Simulation summary

Compound & Space group & Case & Functional & Result & measured \\
\hline
RaAg2SnSe4 & I222 & (010) surface, 11.3 Å film & HSE06 & electron affinity 3.87 eV & - \\
YFBr$_2$ & - & I-on-Br substitution in a sheet, 1 in 18 & HSEsol & theoretical widest gap near the Fermi level 4.480 eV; theoretical gap between filled and empty levels 4.480 eV & - \\
CeAu₄ZnGa & #119 & - & WC & density of states within about 0.4 eV of the Fermi level 1.505 states/eV per atom; spin polarisation near the Fermi level 41.26 %; largest spin moment on one atom 0.476 μB & - \\
cobalt monosilicide & Pnma & (100) slab, 10.6 Å film & r²SCAN & work function 4.97 eV & CoSi (P213): work function 4.87 eV (polycrystal) \\
MnCoSe$_2$ & P$\bar{4}$m2 & - & r²SCAN+rVV10 & net moment 1.42 μB/atom & - \\
ZrPdNiSn & F$\bar{4}$3m & Ta-on-Zr substitution, 1 in 8 & HSE06 & density of states within about 0.4 eV of the Fermi level 0.309 states/eV per atom & - \\
Ga$_2$SbS$_4$ & I4/m & (100) slab, 3.6 Å film & rev-vdW-DF2 & density of states within about 0.2 eV of the Fermi level 0.733 states/eV per atom & - \\
sodium nickelate & P2$_1$/c & (110) slab, 11.7 Å film & HSE06 & largest spin moment on one atom 1.587 μB & - \\
AgCu$_8$ & R$\bar{3}$ & (10$\bar{1}$1) slab, 11.3 Å film & r²SCAN & work function 4.31 eV & - \\
HgZn2S3 & - & (11-20) film, about 8 Å thick (on the ordered crystal's own axes), with Te for the outermost S & LDA & electron affinity 3.95 eV & - \\
TiMo & Pmmn & (100) surface, 8.9 Å film & PBEsol & work function 4.51 eV & - \\
Cs$_2$PbCl$_2$At$_2$ & I4/mmm & (100) slab, 5.7 Å film & HSEsol & electron affinity 2.26 eV & - \\